Calculated properties

At the r²SCAN ΔSCF on r²SCAN+rVV10 geometries level, a C atom (bonded to H and 2 O) of intact adsorbed HCOOH on hydroxylated monoclinic HfO2(001), with 7.6 bridging OH per nm² (coverage 0.95 per nm²) (remark: its lab check passed, but had no case like this; at best metastable, as a reacted form is lower; less sure, as electrons probably drifted into a level that the hole pulls down) shows a C 1s BE (vs. E_vac of the adsorbate-free surface, one-point calibration to experiment) of 294.62 eV.
At the HISS + transition-state theory with a kT/h prefactor level, a Si dangling bond (backed by two Si and one Ge, a centre of the Pb family) near the interface of SiO2/Si0.75Ge0.25(001) strained to Si (0.9 Å into the Si0.75Ge0.25 from interface 1, total charge 0, reaction: Si-H + H2S → Si-SH + H2) (remark: one path at one site in one model; the products have a lower arrangement; not checked against measurements) shows a log10 of the ZPE-corrected reverse rate constant in s⁻¹ at 125 °C of -2.9 and a log10 of the ZPE-corrected reverse rate constant in s⁻¹ at 400 °C of 3.8.
According to LC-ωPBE-D3(BJ)/SMD//B3LYP-D4, the aqueous oxidation of the Si-Si bond of Si(SiH3)(OH)2-SiH3 (a cluster model of silicon) by HO2⁻ (4 further explicit waters, etchant at 1 mol/L, multistep oxidation) (remark: this method missed its lab check) has a Δ‡G at 25 °C (greatest increase from the reactants or any preceding local minimum) of 55.3 kJ mol⁻¹ and a per-bond log10 TST rate (rate in s⁻¹) for 1 M etchant at T = 25 °C of 3.1.
At the optB88-vdW//rev-vdW-DF2 level, SiH3SiHSiH3 adsorbed on the ScSi (010) face terminated by scandium and silicon (c axis shortest, b axis longest) (remark: the same calculation in rev-vdW-DF2 missed its lab check) shows an E_f (vs. SiH4(g), H2(g)) of -1.85 eV.